We ran r2SCAN+rVV10 on Cd1 O6 Pb1 Y2 [R3] and found that its enthalpy of formation is -2.52 eV atom⁻¹. We ran PBEsol on Cl1 Cs5 F4 [C2/m] (+1.12% shear strain between [100] and [010]) and found that its ε(0) is 13.0.